Simulation summary

With optB88-vdW//r²SCAN+rVV10, we obtain for the reaction [C4H9S]* + MoO2Cl2 → Cl* + [C4H9S]MoO2Cl at a full inhibitor layer of butanethiol (bound by BuSH → C4H9S* + ½ H2; 5.6 per nm²) on clean TiN(100) surface (lateral cell area: 1.78 nm²) (remark: not checked against measurements; other bonds change too; the reference layer relaxed to a lower form) a reaction energy (from the separated reactants to the separated products) of 1.25 eV.